Simulation summary

Within DFT-HSE06, ScPt5As [P4/mmm, no. 123] is found to have a theoretical band gap of 0.0 eV. Within DFT-r2SCAN, TaRu [Cmmm, no. 65] is found to have a plasma frequency of 5.90 eV, a rms Fermi velocity of 5.06 ×10⁵ m/s, a resistivity times mean free path of 7.61 ×10⁻¹⁶ Ω m², a lowest plasma frequency of 5.82 eV, a highest plasma frequency of 6.01 eV and a resistivity times mean free path along best axis of 6.84 ×10⁻¹⁶ Ω m². Y(OH)2F [P2_1/m, no. 11] was studied in DFT-r2SCAN, where its electron density of states mass equals 0.67 m_e, its effective density of conduction states at 300 K equals 1.4e+19 per cm³, its distance to the next conduction band equals 1.33 eV, its hole mass equals 2.4 m_e, its hole density of states mass equals 2.7 m_e and its effective density of valence states at 300 K equals 1.1e+20 per cm³. Cu5Au4Al [P-1] was studied in DFT-r2SCAN, where its permittivity at 633 nm (ε1) equals -11 and its permittivity at 633 nm (ε2) equals 5.7.